Computed values

[LDA] MgZnO2 in P-4m2, Ag substituting for Mg, 1 in 8: substitution energy E_sub = 6.58 eV